| Crystal | Case | Functional | Remark | Enthalpy at 298 K relative to the separated reactants [kJ/mol] |
|---|---|---|---|---|
| exit-channel complex of the gas-phase Zn(CH3)2 + O → Zn(CH2)(CH3) + OH abstraction | triplet multiplicity | ωB97M-V//ωB97X-D3(BJ) | not checked against measurements; a structure keeps a stray imaginary mode | -135.9 |